Simulation summary

When InSn (I41/amd) is calculated with BEEF-vdW (remark: doubtful), the average DOS within approximately ±0.2 eV of the Fermi level is 0.483 states/eV per atom.
We ran DFT (PBEsol) on the neutral cadmium self-interstitial (Cd_i) in Cd4Al6O12Te (I-43m) (46-atom cell, from the pure elements) and found that its E_form is 2.01 eV.
When Ti5Cr (Cmmm) is calculated with MACE-MPA-0 (machine-learned potential), the bulk elastic modulus is 126 GPa.
When YSnSi (Fdd2) is calculated with hybrid DFT (HSE06), the average DOS within approximately ±0.4 eV of the Fermi level is 0.349 states/eV per atom.
When the (11-20) Ce2O2S surface (P-3m1) (3.9 Å film) is calculated with MS0, the EA is 1.69 eV.
We ran hybrid DFT (HSE06) on an aluminum-for-germanium substitution (Al_Ge) (site 2 of 2) in Y8Ge5S (I-4) (1 in 10) and found that its substitutional energy is 1.48 eV.
When Mg7ScRh2Ag6 (I4mm) is calculated with DFT (PBEsol), the average DOS within approximately ±0.4 eV of the Fermi level is 0.333 states/eV per atom and the ΔH_mix relative to Sc4RhAg3 (P4/mmm) and Mg4RhAg3 (P4/mmm) is -29.75 meV per atom.
When a calcium-for-platinum substitution (Ca_Pt) in cooperite (platinum(II) sulfide) (1 in 16) is calculated with mBEEF (remark: doubtful: it includes the strain energy of another functional's geometry), the substitutional energy is -2.32 eV.
We ran rVV10 on TiMo2TaS8 (P-6m2) and found that its average DOS within approximately ±0.4 eV of the Fermi level is 0.329 states/eV per atom, its arithmetic mean of the Voigt and Reuss shear moduli is 27.81 GPa, its VRH-averaged elastic modulus E is 71.31 GPa, its second-order elastic constant C11 is 183.0 GPa, its second-order elastic constant C12 is 58.85 GPa and its second-order elastic constant C13 is 11.27 GPa.
We ran DFT (LDA) on the (100) surface of Fe4Pt4Ni (I4/mmm) (8.1 Å film) and found that its work function φ is 4.85 eV.
When LuMnRuSi2 (I-4m2) is calculated with PET-OMat-S (machine-learned potential), the arithmetic mean of the Voigt and Reuss shear moduli is 72.93 GPa, the VRH-averaged elastic modulus E is 187.4 GPa, the Poisson's ratio from the Hill-averaged bulk and shear moduli is 0.284, the longitudinal sound velocity v_l (polycrystalline) is 5.469 km s⁻¹, the transverse sound velocity v_t of the polycrystalline aggregate is 3.002 km s⁻¹ and the Debye temperature (elastic) is 396.3 K.
When a neutral Pd interstitial in NaPdTl2F6 (I4/mmm) (30-atom cell) is calculated with PBEsol+DMFT, the largest long-lived d-shell local moment in the paramagnetic state is 1.766 Bohr magnetons and the largest instantaneous d-shell magnetic moment is 1.823 Bohr magnetons.
We ran BEEF-vdW on a neutral In vacancy in In2Al3Sb5 (I-4m2) (30-atom cell, from the pure elements) (remark: doubtful: it includes the strain energy of another functional's geometry) and found that its E_form is 1.93 eV.
We ran DD-r2SCANH on an aluminum-for-gallium substitution (Al_Ga) (site 1 of 2) in barium gallate (Cc) (1 in 8) and found that its calculated largest gap near E_F is 6.387 eV and its calculated ε(lowest unoccupied) − ε(highest occupied) is 6.387 eV.
We ran LAK on an antimony-for-arsenic substitution (Sb_As) (site 2 of 6) in In7PAs6 (P1) (1 in 12) (remark: doubtful: it includes the strain energy of another functional's geometry) and found that its substitutional energy is 0.45 eV.
When a neutral tin monovacancy (V_Sn) (site 2 of 2) in a sheet of NbSn3S8 (36-atom cell, from the pure elements) is calculated with hybrid DFT (HSE06) (remark: doubtful: it includes the strain energy of another functional's geometry), the E_form is 4.47 eV.
When a copper-for-zinc substitution (Cu_Zn) (site 1 of 2) in ordered Cd0.75Zn0.25S (P3m1) (1 in 6) is calculated with hybrid DFT (HSE06), the calculated largest gap near E_F is 1.192 eV, the calculated ε(lowest unoccupied) − ε(highest occupied) is 0.987 eV, the net spin magnetization integrated over the cell is 1 Bohr magnetons and the maximum site-projected spin moment is 0.548 Bohr magnetons.
When a zinc-for-gallium substitution (Zn_Ga) in RuPdGaAl (Pmmm) (1 in 8) is calculated with r2SCAN+SOC, the average DOS within approximately ±0.4 eV of the Fermi level is 0.245 states/eV per atom.
When neutral interstitial nitrogen (N_i) in LaPd6Cu6 (C2/m) (26-atom cell) is calculated with DFT (PBEsol), the average DOS within approximately ±0.4 eV of the Fermi level is 0.443 states/eV per atom.
We ran DFT (PBEsol) on Ag3ZnAl6 (P-3m1) and found that its average DOS within approximately ±0.4 eV of the Fermi level is 0.329 states/eV per atom.
When the (100) SrMg2PtIn surface (I4mm) (6.6 Å film) is calculated with hybrid DFT (HSE06), the work function φ is 3.33 eV.
When the (11-20) surface of CaZrP2 (R3m) (3.8 Å film) is calculated with SOGGA (remark: doubtful: it includes the strain energy of another functional's geometry), the surface energy per unit area is 1.03 J m-2.
When a thin (100)-oriented layer of PtZn3 (about 8 Å thick, with Co for the outermost Pt) is calculated with hybrid DFT (HSE06) (remark: doubtful), the magnetic moment per atom is 0.27 μB per atom.
We ran TM on CaLaPd4Ga2 (P-6m2) (remark: doubtful: it includes the strain energy of another functional's geometry) and found that its ΔE_f is -0.72 eV atom⁻¹.